When As on Al's site near the interface of Al2O3 on cation-terminated In0.5Ga0.5As(001) (2.1 Å into the amorphous Al2O3 from interface 1, the upper cation-terminated (001) face of In0.5Ga0.5As against Al2O3, at a site bonded to 6 O) is calculated with TASK (remark: one site in one model; one charge is only metastable; includes a wider rearrangement of the stack; not converged with the cell's size; the same calculation in HSE06 missed its lab check), the transition level above valence band of In0.5Ga0.5As (+2/0) is -0.34 eV and the transition level above valence band of In0.5Ga0.5As (+1/0) is -1.36 eV.